DFT results

With PBEsol, we obtain for Sn substituting for Ga (site 2 of 6) in Ga3P2As in P3m1 (1 in 24) a substitution energy E_sub of 1.45 eV. With SevenNet-l3i5 (machine-learned potential), we obtain for substitutional Bi on the Ga site in wurtzite gallium monoarsenide (1-in-18 replacement) a substitution energy E_sub of 1.43 eV. With PBEsol, we obtain for Ga substituting for Au in Hf4AuGeN2 in P-6m2 (1 in 4) (remark: doubtful) a substitution energy E_sub of -0.02 eV. With HSE06, we obtain for Ag substituting for Mg in KMgTlSiTe4 in I222 (1 in 4) a substitution energy E_sub of 2.39 eV. Calculations on Se substituting for P (next to 1 Al and 3 Ga) in Ga6AlP2As5 in Cm (1 in 6) with PBEsol yield a substitution energy E_sub of 0.60 eV. Calculations on Cl substituting for S (site 1 of 2) in Cu2CdSiS3Se in Cm (1 in 12) with PBEsol (remark: doubtful) yield a substitution energy E_sub of 1.44 eV. Calculations on substitutional Sb on the As site (4-fold site) in As2 Cu1 Y1 in C2/m (1-in-16 replacement) with r²SCAN (remark: doubtful: the cells may differ in a second way, such as a distortion that only some of them made, so their differences needn't come from the stated change) yield a substitution energy E_sub of 0.78 eV. With r²SCAN, we obtain for Se substituting for Br (next to 6 K) in CsK2Br3 in P-3m1 (1 in 12) a substitution energy E_sub of 2.96 eV. With HSE06, we obtain for substitutional Sb on the Hg site (site 1 of 2) in ordered Mg0.5Hg0.5Se in P1 (1-in-8 replacement) (remark: doubtful: it includes the strain energy of another functional's geometry) a substitution energy E_sub of 1.58 eV. With r²SCAN, we obtain for substitutional Ni on the Fe site (12-fold site) in epsilon-Fe5Al8 (1-in-10 replacement) a substitution energy E_sub of -0.37 eV. Calculations on Ag substituting for Mg in Mg2ScPd2 in P-3m1 (1 in 12) with TM (remark: doubtful: it includes the strain energy of another functional's geometry) yield a substitution energy E_sub of 0.49 eV. Calculations on substitutional Li on the Pd site in Ag2 Pd1 Sn1 in P-6m2 (1-in-9 replacement) with HSE06 yield a substitution energy E_sub of -0.75 eV. Calculations on substitutional W on the Zr site in C3 N3 Nb2 Zr4 in C2/m (1-in-12 replacement) with PET-OMat-S (machine-learned potential) yield a substitution energy E_sub of 3.06 eV. Calculations on substitutional Au on the Ru site in Ca1 Ga3 Ru2 in Cmcm (1-in-8 replacement) with HSE06 yield a substitution energy E_sub of 0.00 eV. With r²SCAN+D3(BJ), we obtain for Ge substituting for Sn (site 2 of 4) in Sn2S3Te in Pm (1 in 8) a substitution energy E_sub of 1.11 eV. With MACE-MPA-0 (machine-learned potential), we obtain for substitutional As on the In site in α′-Ag3In in Pm-3m (1-in-8 replacement) a substitution energy E_sub of 0.51 eV. Calculations on substitutional Ba on the K site in F1 K1 O6 Te3 in R-3 (1-in-4 replacement) with r²SCAN+D4+SOC yield a substitution energy E_sub of -0.96 eV. With OFR2, we obtain for substitutional La on the Sr site (14-fold site) in Ba2 Ga5 In1 Sr3 in P-6m2 (1-in-12 replacement) (remark: doubtful: it includes the strain energy of another functional's geometry) a substitution energy E_sub of -0.37 eV. With SevenNet-0 (machine-learned potential), we obtain for substitutional Zn on the Mn site in Al1 Au5 Mn1 in P4/mmm (1-in-4 replacement) a substitution energy E_sub of -0.35 eV. Calculations on substitutional Ge on the As site (site 1 of 2) in As2 Ga5 N2 Sb1 in R3m (1-in-8 replacement) with PET-OMat-S (machine-learned potential) yield a substitution energy E_sub of 0.85 eV. Calculations on Pb substituting for Si in ThSi2-type YSi2 in I41/amd (1 in 20) with MACE-MPA-0 (machine-learned potential) yield a substitution energy E_sub of 1.97 eV. With PBEsol, we obtain for substitutional In on the Ge site in double perovskite MgLa2GeO6 (1-in-4 replacement) a substitution energy E_sub of 3.70 eV. Calculations on substitutional Al on the Ge site (site 7 of 7) in Ge7 Ni3 Pt5 Si1 in Pm (1-in-21 replacement) with rev-vdW-DF2 (remark: doubtful: it includes the strain energy of another functional's geometry) yield a substitution energy E_sub of -0.76 eV. Calculations on substitutional Hf on the Pd site in Cu3Au-type PdCu3 (1-in-8 replacement) with r²SCAN yield a substitution energy E_sub of 0.47 eV.